Computed values

SOGGA predicts that the neutral Se self-interstitial (Seᵢ) in In₃SbSe₂ (I4/mmm) (calculated in a cell of 30 atoms) has an electronic DOS in a window of about ±0.4 eV centered on the Fermi energy of 0.338 states/eV per atom.
r²SCAN+rVV10 predicts that the (11-20) surface of Cr2RhN (R3m) (6.7 Å film) has a γ_surf of 2.23 J/m^2.
DFT-r2SCAN predicts that Si substituting for Ge in SrMgIrGe2 (I-4m2) (1 in 10) has an electronic DOS in a window of about ±0.4 eV centered on the Fermi energy of 0.523 states/eV per atom.
rev-vdW-DF2 gives an isolated sheet of ordered Hf₀.₈Zr₀.₂S₂ (C2/m) (2-layer-thick film) a valence band maximum below the vacuum level of 6.51 eV.
AM05 gives a neutral O interstitial in Ba4Cu3O6Se (Im-3m) (28-atom cell) an electronic DOS in a window of about ±0.4 eV centered on the Fermi energy of 0.170 states/eV per atom.
DFT-r2SCAN predicts that Ag incorporated on the Ru sublattice (Ag_{Ru}) (13-fold site) in Ti₂Ta₂NbRu₅ (P4/mmm) (site fraction 1/20) has a cell parameter a of 3.073 Å, a lattice parameter c of 16.30 Å and a volume change per atom of 0.555 %.
MACE-MPA-0 (machine-learned potential) gives B incorporated on the Ga sublattice (B_{Ga}) in hexagonal GaP (site fraction 1/18) a substitution energy E_sub of 1.53 eV.
DFT-HSE06 gives the (110) surface of ScIrCoGa (F-43m) (8.6 Å film) (remark: doubtful: the cells may be in different spin or electronic states, so their differences needn't come from the stated change) a vacuum work function of 4.11 eV.
WC gives the Nb₂Sn₃ (110) surface (Cmce) (11.2 Å slab) (remark: doubtful: it includes the strain energy of another functional's geometry) a γ_surf of 1.22 J/m^2.
PET-MAD-S 1.6 (machine-learned potential) gives Mg2NbPd3 (P4/mmm) (remark: without LO-TO splitting) an ω_max(Γ) of 290 cm^-1.
PET-OMat-S (machine-learned potential) gives a neutral Si-on-Mn antisite in MnAlSi (Pnma) (24-atom cell, from the pure elements) a formation energy of 3.81 eV.
DFT-r2SCAN predicts that NiSe₂V₂O₁₀ (P1̄) has a computed max. energy gap near EF of 1.748 eV and a computed HOMO-LUMO energy gap ΔEHL of 1.748 eV.